DFT results

Q: What does r2SCAN+rVV10 give for CdI2-type Zn(OH)2?
A: The total magnetic moment per atom is 0.00 Bohr magnetons per atom.

Task: estimate the HSE06 result for monoclinic MgAlSiN3 (space group #9).
Answer: calculated smallest direct gap 5.80 eV